Task: estimate the GLLB-SC result for orthorhombic TiSi$_{3}$C$_{4}$ (Amm2) (+1.5% uniaxial strain along [010]).
Answer: calculated lowest direct band-gap energy E$_{dir}$ 2.679 eV